Q: What does r2SCAN+D3(BJ)-ATM give for CaZnO2 in Pnma?
A: The mean electron effective mass is 0.36 electron masses.

Task: estimate the DFT (r2SCAN) result for orthorhombic ordered Na0.8Li0.2I in Immm.
Answer: mean electron effective mass 0.29 electron masses

Task: estimate the DFT (PBEsol) result for Cs2Rb2RhO4 in Cm (remark: doubtful).
Answer: mean electron effective mass 5.68 electron masses

Task: estimate the DFT (PBEsol) result for monoclinic BaSrCuAsO in Pm.
Answer: mean electron effective mass 0.85 electron masses

Q: What does DFT (r2SCAN) give for triclinic Fe4AsP3Se4 in P1?
A: The mean electron effective mass is 1.88 electron masses.

Task: estimate the hybrid DFT (HSE06) result for BaInAgSSe2 in Cmcm.
Answer: mean electron effective mass 0.15 electron masses

Q: What does r2SCAN+D3(BJ) give for an isolated sheet of trigonal ordered GaTe0.5S0.5 in P-3m1 (4-layer)?
A: The mean electron effective mass is 0.19 electron masses.

Q: What does MVS give for LiO2Cl in P42/ncm?
A: The mean electron effective mass is 1.10 electron masses.

Task: estimate the DFT-LDA result for monoclinic ordered Ga0.25Al0.75As0.5Sb0.5 in Cm.
Answer: mean electron effective mass 0.10 electron masses

Task: estimate the r2SCAN+D3(BJ)-ATM result for a sheet of ZrSn4S10 in C2/m (2 layers) (remark: doubtful).
Answer: mean electron effective mass 1.25 electron masses

Task: estimate the HISS result for MgMnBi2S4Br2 in C2/m (remark: not the ground state).
Answer: mean electron effective mass 0.42 electron masses

Task: estimate the hybrid DFT (HSE06) result for rhombohedral ordered Mg0.5Cd0.5SnO3 in R3.
Answer: mean electron effective mass 0.27 electron masses